First-principles data

## a-InGaZnO<sub>4</sub> at a low density of 5.53 g/cm³, Ga atom (bonded to 4 O; 2.34 Å from the defect) at interstitial H (charge +1; as a hydroxyl; nearest metals Ga at 2.3 Å, Ga at 2.3 Å, Zn at 2.5 Å, In at 2.9 Å and In at 3.0 Å)
r²SCAN results
remark: such values missed their lab check; a learned potential made the glass; includes a lasting rearrangement of the glass
⁷¹Ga quadrupolar coupling constant C_Q: -21.7 MHz
electric field gradient asymmetry parameter: 0.28